Compound  Space group  Theory  Remark  Energy of mixing from MgS and BaS in the Fm-3m structure [meV/atom]
Ba₃MgS₄  Pm3̄m  DFT-PBE  doubtful: the cell and its end members may not have kept one structure  214.7